First-principles data

Compound & Space group & Case & Functional & Specific surface energy [J/m2] \\
\hline
orthorhombic MgIn₂S₄ (magnesium thioindate) & Imma, No. 74 & (110)-oriented surface & LDA & 0.65 \\
monoclinic Co₆Fe(112̄) surface & C2/m, No. 12 & - & r2SCAN & 2.50 \\
cubic CuReHf₂(111) surface & Fm3̄m, No. 225 & alt. termination & r2SCAN & 2.16 \\
hexagonal Cu₁₅Ni(101̄1) surface & P6̄m2, No. 187 & nonmagnetic calculation & r2SCAN & 1.70 \\